Calculated properties

BeBrCl [Ima2] by DFT-LDA (remark: doubtful: it includes the strain energy of another functional's geometry) => mixing energy relative to BeCl2 and BeBr2 in the Ibam structure 1.954 meV atom⁻¹